Calculated properties

formula  space group  case  method  result
Al8Ru2Ni3Rh3  #123  P4/mmm order with 83% unlike pairs  r2SCAN meta-GGA  ΔEf -0.88 eV/atom
SnAg  #65  -  DFT (PBEsol)  reflectivity at 589 nm 78.48 %; refractive index at 589 nm 1.407; refractive index at 193 nm 0.706; optical extinction coefficient at a wavelength of 193 nm 1.598
NiRu3Hf8  #123  -  DFT (PBEsol)  cell volume per atom 17.8 A^3/atom
Sn2MgPb2S5  #166  -  r2SCAN meta-GGA  lattice parameter a 4.066 Å; unit cell dimension c 50.44 Å; ρ 5.769 g/cc; average distance from each atom to its closest neighbor 2.856 Å